DFT results

WBiO4 (I41/a, no. 88) by LAK (remark: doubtful: it includes the strain energy of another functional's geometry) => formation energy per atom -1.85 eV per atom
HfRuTiN3 (Imm2) by revPBE (remark: doubtful: it includes the strain energy of another functional's geometry) => formation energy per atom -0.78 eV per atom
PdRu3Ge4 (Pm, no. 6) by GGA-PBEsol => formation energy per atom -0.33 eV per atom
Nb2Mo2SSe7 (P3m1) by rev-vdW-DF2 => formation energy per atom -0.81 eV per atom
ordered GaSe0.625S0.375 (P3m1, no. 156) by PBE+D3 (remark: doubtful: it includes the strain energy of another functional's geometry) => formation energy per atom -0.66 eV per atom
NiPt6Si (P4/mmm, no. 123) by MACE-MPA-0 (machine-learned potential) => formation energy per atom -0.19 eV per atom
Sc2GaAlO6 (R3, no. 146) by MACE-MPA-0 (machine-learned potential) => formation energy per atom -3.09 eV per atom
LiPt7 (Fm-3m) by r²SCAN (remark: doubtful: it includes the strain energy of another functional's geometry) => formation energy per atom -0.26 eV per atom